crystal, system, theory, remark, ¹⁷⁷Hf Fermi contact hyperfine interaction [MHz], ¹⁷⁷Hf anisotropic hyperfine parameter b (A∥ = a + 2b) [MHz]
monoclinic HfO2, "In(Hf)-Cu(i) pair, charge +1, spin 1/2, about C1 symmetry, nucleus: Hf with 7 O at 2.05 to 2.22 Å and 1 Cu at 2.58 Å, 2.58 Å from the atom with the most spin", r2SCAN on HSE06 geometries, hardly checked against measurements for such a metal; the isotropic part lacks core polarization, -5.68, -0.30